Simulation summary

1. tetragonal gadolinium dicarbide: BEEF-vdW volume 14.9 Å³/atom